wurtzite GaN doped with 33.3% Lu on the cation sites, (0001) film, +1% epitaxial strain, one Ga32Lu16N48 SQS supercell by r2SCAN+rVV10 → effective coordination number around Ga 4.0, mean Ga bond length 1.976 Å, effective coordination number around Lu 4.0, mean Lu bond length 2.177 Å, effective coordination number around N 3.7, mean N bond length 2.020 Å
zinc blende GaN co-doped with 4.17% Ca and 4.17% Hf on the cation sites, relaxed lattice parameters and positions (zero stress), one Ga44Ca2Hf2N48 SQS, no configurational averaging by r2SCAN+rVV10 → effective coordination number around Ga 4.0, mean Ga bond length 1.950 Å, effective coordination number around Hf 4.0, mean Hf bond length 2.037 Å, effective coordination number around Ca 4.0, mean Ca bond length 2.226 Å
rock-salt GaN co-doped with 16.7 at.% Zn and 16.7 at.% Si (cation basis), relaxed lattice parameters and positions (zero stress), one Ga32Zn8Si8N48 SQS, no configurational averaging by r2SCAN+rVV10 → effective coordination number around Ga 5.7, mean Ga bond length 2.090 Å, effective coordination number around Si 5.6, mean Si bond length 1.921 Å, effective coordination number around Zn 5.8, mean Zn bond length 2.171 Å
monoclinic (P21/c) Hf0.5Zr0.5O2 with La on 6.25% of the cation sites, Ga on 6.25% of the cation sites and compensating vacancies on 3.12% of the O sites, stress-free, one quasi-random Hf14Zr14La2Ga2O62 cell by r2SCAN+rVV10 → effective coordination number around Ga 4.6, mean Ga bond length 1.960 Å, effective coordination number around O 3.3, mean O bond length 2.126 Å
GaN (wurtzite), Mg content 8.33% and Hf content 8.33% of cation sites, (0001) film, -2% epitaxial strain, one Ga40Mg4Hf4N48 SQS supercell by r2SCAN+rVV10 → effective coordination number around Ga 4.0, mean Ga bond length 1.932 Å, effective coordination number around Mg 4.0, mean Mg bond length 2.031 Å, effective coordination number around Hf 4.0, mean Hf bond length 2.025 Å
layered hexagonal (held flat) GaN with B on 8.33% of the cation sites, clamped to the wurtzite phase's (0001) plane at +1% biaxial strain, one quasi-random Ga44B4N48 cell by r2SCAN+rVV10 → effective coordination number around Ga 3.3, mean Ga bond length 1.878 Å, effective coordination number around B 3.0, mean B bond length 1.492 Å, effective coordination number around N 2.7, mean N bond length 1.782 Å
wurtzite GaN doped with 8.33% Y on the cation sites, (0001) film, +1% epitaxial strain, one Ga44Y4N48 SQS supercell by r2SCAN+rVV10 → effective coordination number around Ga 4.0, mean Ga bond length 1.961 Å, effective coordination number around Y 4.0, mean Y bond length 2.212 Å, effective coordination number around N 3.9, mean N bond length 1.970 Å
GaN:Ge with compensating cation vacancies, layered hexagonal with the layers fixed flat, cation-site fractions 12.5% Ge and 4.17% vacant, relaxed lattice parameters and positions (zero stress), one Ga40Ge6N48 SQS, no configurational averaging by r2SCAN+rVV10 → effective coordination number around Ga 3.6, mean Ga bond length 1.934 Å, effective coordination number around Ge 3.9, mean Ge bond length 1.886 Å, effective coordination number around N 3.5, mean N bond length 1.928 Å
scandium-doped zinc blende GaN, 29.2 at.% on the cation sublattice, relaxed lattice parameters and positions (zero stress), one Ga34Sc14N48 SQS, no configurational averaging by r2SCAN+rVV10 → effective coordination number around Ga 4.0, mean Ga bond length 1.960 Å, effective coordination number around Sc 4.0, mean Sc bond length 2.070 Å, effective coordination number around N 3.9, mean N bond length 1.986 Å
wz-GaN with O impurities on 12.5% of anion lattice sites, compensated by vacancies on 4.17% of cation lattice sites, Ga46N42O6 supercell, zero stress by r2SCAN+rVV10 → effective coordination number around Ga 4.0, mean Ga bond length 1.934 Å, effective coordination number around N 4.0, mean N bond length 1.940 Å, effective coordination number around O 2.8, mean O bond length 1.879 Å
zinc blende GaN co-doped with 33.3% Zn and 16.7% Ta on the cation sites, relaxed lattice parameters and positions (zero stress), one Ga24Zn16Ta8N48 SQS, no configurational averaging by r2SCAN+rVV10 → effective coordination number around Ga 3.8, mean Ga bond length 1.944 Å, effective coordination number around Ta 3.9, mean Ta bond length 1.941 Å, effective coordination number around Zn 3.8, mean Zn bond length 2.021 Å
antipolar Pbca phase of ZrO2 with Ga substituted on 12.5% of the cation sites and 3.12% of the O sites vacant for charge compensation, relaxed lattice parameters and positions (zero stress), one Zr28Ga4O62 SQS, no configurational averaging by r2SCAN+rVV10 → effective coordination number around Ga 5.5, mean Ga bond length 2.006 Å, effective coordination number around Zr 6.6, mean Zr bond length 2.138 Å, effective coordination number around O 3.3, mean O bond length 2.119 Å
wurtzite GaN doped with 41.7% Sc on the cation sites, (0001) film, -1% epitaxial strain, one Ga28Sc20N48 SQS supercell by r2SCAN+rVV10 → effective coordination number around Ga 4.0, mean Ga bond length 1.958 Å, effective coordination number around Sc 4.0, mean Sc bond length 2.071 Å, effective coordination number around N 3.9, mean N bond length 1.997 Å
wurtzite GaN with Mg on 8.33% of the cation sites and Ge on 8.33% of the cation sites, stress-free, one quasi-random Ga40Mg4Ge4N48 cell by r2SCAN+rVV10 → effective coordination number around Ga 3.9, mean Ga bond length 1.942 Å, effective coordination number around Mg 4.0, mean Mg bond length 2.034 Å, effective coordination number around Ge 4.0, mean Ge bond length 1.883 Å
yttrium-doped zinc blende Ga0.75Sc0.25N, 12.5 at.% on the cation sublattice, relaxed lattice parameters and positions (zero stress), one Ga30Sc12Y6N48 SQS, no configurational averaging by r2SCAN+rVV10 → effective coordination number around Ga 4.0, mean Ga bond length 1.970 Å, effective coordination number around Sc 4.0, mean Sc bond length 2.079 Å, effective coordination number around Y 4.0, mean Y bond length 2.215 Å
GaN (wurtzite), Li content 4.17% and Hf content 8.33% of cation sites, relaxed lattice parameters and positions (zero stress), one Ga42Hf4Li2N48 SQS, no configurational averaging by r2SCAN+rVV10 → effective coordination number around Ga 4.0, mean Ga bond length 1.948 Å, effective coordination number around Hf 4.0, mean Hf bond length 2.036 Å, effective coordination number around Li 3.9, mean Li bond length 2.034 Å
wurtzite GaN doped with 33.3% Gd on the cation sites, relaxed lattice parameters and positions (zero stress), one Ga32Gd16N48 SQS, no configurational averaging by r2SCAN+rVV10 → effective coordination number around Ga 3.9, mean Ga bond length 1.975 Å, effective coordination number around Gd 4.0, mean Gd bond length 2.262 Å, effective coordination number around N 3.5, mean N bond length 2.022 Å
Ga-doped tetragonal (P42/nmc) ZrO2 with Ga on 6.25% of cation sites and compensating vacancies on 1.56% of O sites, epitaxially strained to the (111) plane of the polar phase at -2% biaxial strain, in its own lowest-energy orientation, single Zr30Ga2O63 SQS by r2SCAN+rVV10 → effective coordination number around Ga 4.0, mean Ga bond length 1.880 Å, effective coordination number around Zr 6.5, mean Zr bond length 2.143 Å, effective coordination number around O 3.2, mean O bond length 2.126 Å
non-polar Pbcn phase of HfO2 with 18.8% of the cations replaced by Ga and 4.69% of the O sites vacant for charge compensation, relaxed lattice parameters and positions (zero stress), one Hf26Ga6O61 SQS, no configurational averaging by r2SCAN+rVV10 → effective coordination number around Ga 4.7, mean Ga bond length 1.927 Å, effective coordination number around Hf 5.7, mean Hf bond length 2.073 Å, effective coordination number around O 2.8, mean O bond length 2.043 Å
wurtzite GaN with La on 16.7% of the cation sites, (0001) film at -1% biaxial strain, one quasi-random Ga40La8N48 cell by r2SCAN+rVV10 → effective coordination number around Ga 4.0, mean Ga bond length 1.957 Å, effective coordination number around La 4.0, mean La bond length 2.337 Å, effective coordination number around N 3.5, mean N bond length 1.970 Å
wurtzite GaN doped with 8.33% In on the cation sites, relaxed lattice parameters and positions (zero stress), one Ga44In4N48 SQS, no configurational averaging by r2SCAN+rVV10 → effective coordination number around Ga 4.0, mean Ga bond length 1.948 Å, effective coordination number around In 4.0, mean In bond length 2.113 Å, effective coordination number around N 3.9, mean N bond length 1.957 Å
wurtzite GaN doped with 16.7% Y on the cation sites, (0001) film, -1% epitaxial strain, one Ga40Y8N48 SQS supercell by r2SCAN+rVV10 → effective coordination number around Ga 4.0, mean Ga bond length 1.951 Å, effective coordination number around Y 4.0, mean Y bond length 2.205 Å, effective coordination number around N 3.8, mean N bond length 1.970 Å
wurtzite GaN doped with 33.3% Er on the cation sites, relaxed lattice parameters and positions (zero stress), one Ga32Er16N48 SQS, no configurational averaging by r2SCAN+rVV10 → effective coordination number around Ga 4.0, mean Ga bond length 1.971 Å, effective coordination number around Er 4.0, mean Er bond length 2.211 Å, effective coordination number around N 3.6, mean N bond length 2.018 Å
zinc blende GaN co-doped with 16.7% Ca and 16.7% Zr on the cation sites, relaxed lattice parameters and positions (zero stress), one Ga32Ca8Zr8N48 SQS, no configurational averaging by r2SCAN+rVV10 → effective coordination number around Ga 3.9, mean Ga bond length 1.965 Å, effective coordination number around Zr 4.0, mean Zr bond length 2.069 Å, effective coordination number around Ca 4.0, mean Ca bond length 2.286 Å